According to rev-vdW-DF2, CH3CCH on Al-terminated θ-CuAl2(001) has a shortest interfacial C–Al bond, adsorbate C to surface Al of 2.03 angstrom, a longest C-H bond length in the adsorbate of 1.11 angstrom and a length of the longest C-C bond within the adsorbed species of 1.50 angstrom.
At the rev-vdW-DF2 level, CH3CH(CH2)CH3* on γ-TiAl(110) with Al termination shows a shortest interfacial C–Al bond, adsorbate C to surface Al of 2.02 angstrom and a C–C bond length in the adsorbate of 1.53 angstrom.
According to rev-vdW-DF2, cyclo[CCCHCHCH] adsorbed on Al-terminated Al3Ta(110) has a shortest interfacial C–Al bond, adsorbate C to surface Al of 2.03 angstrom, a shortest interfacial C–Ta bond, adsorbate C to surface Ta of 2.53 angstrom, a length of the longest C-C bond within the adsorbed species of 1.48 angstrom and an intra-adsorbate C–H bond length of 1.09 angstrom.
At the r2SCAN+rVV10 level, CF2 adsorbate on non-crystalline Al2O3 with an areal density of 7.2 OH groups per nm² (intact molecule, surface coverage 0.90 nm^-2) (remark: one small patch, and a learned potential made the glass; the surface is metastable, as it has a lower form; at best metastable, as a reacted form is lower in r2SCAN+rVV10; a bond of the surface opens) shows a closest bonding distance of adsorbate C to surface Al of 2.00 angstrom, a closest bonding distance of adsorbate C to surface O of 1.37 angstrom and a largest change in C-F bond length on adsorption of 0.099 angstrom.
At the rev-vdW-DF2 level, CH3CHCH* on Al/Sc-terminated Al3Sc(111) shows a shortest interfacial C–Al bond, adsorbate C to surface Al of 2.06 angstrom, a shortest interfacial C–Sc bond, adsorbate C to surface Sc of 2.45 angstrom, a longest C-H bond length in the adsorbate of 1.11 angstrom and a length of the longest C-C bond within the adsorbed species of 1.50 angstrom.
At the rev-vdW-DF2 level, CH3CHCHC* on Al/Rh-terminated RhAl(110) shows a shortest interfacial C–Al bond, adsorbate C to surface Al of 1.95 angstrom, a shortest interfacial C–Rh bond, adsorbate C to surface Rh of 2.02 angstrom, a length of the longest C-C bond within the adsorbed species of 1.50 angstrom and an intra-adsorbate C–H bond length of 1.10 angstrom.
According to rev-vdW-DF2, CHNCH2CH2N* on Al/Ni-terminated NiAl(110) has a shortest interfacial C–Al bond, adsorbate C to surface Al of 2.00 angstrom, a shortest interfacial C–Ni bond, adsorbate C to surface Ni of 2.08 angstrom, a shortest interfacial N–Al bond, adsorbate N to surface Al of 1.86 angstrom, a shortest interfacial N–Ni bond, adsorbate N to surface Ni of 1.94 angstrom, a longest C-N bond length in the adsorbate of 1.48 angstrom and a C–C bond length in the adsorbate of 1.54 angstrom.
At the rev-vdW-DF2 level, CH2CHCH on the Al-terminated (100) surface of RuAl shows a shortest interfacial C–Al bond, adsorbate C to surface Al of 2.07 angstrom, an intra-adsorbate C–H bond length of 1.10 angstrom and a length of the longest C-C bond within the adsorbed species of 1.47 angstrom.
At the rev-vdW-DF2 level, CH3CHCHC on the Al-terminated (110) surface of Al3Ti shows a shortest interfacial C–Al bond, adsorbate C to surface Al of 1.97 angstrom, a shortest interfacial C–Ti bond, adsorbate C to surface Ti of 2.19 angstrom, a length of the longest C-C bond within the adsorbed species of 1.52 angstrom and a longest C-H bond length in the adsorbate of 1.11 angstrom.
At the rev-vdW-DF2 level, CHCC adsorbed on Al/Ir-terminated IrAl(110) shows a shortest interfacial C–Al bond, adsorbate C to surface Al of 2.08 angstrom, a shortest interfacial C–Ir bond, adsorbate C to surface Ir of 2.11 angstrom, a length of the longest C-C bond within the adsorbed species of 1.38 angstrom and an intra-adsorbate C–H bond length of 1.09 angstrom.
According to vdW-DF2, CF2 on the bare aluminum (111) surface (intact molecule, surface coverage 0.91 nm^-2) (remark: at best metastable, as a reacted form is lower in r2SCAN+rVV10) has a closest bonding distance of adsorbate C to surface Al of 2.09 angstrom.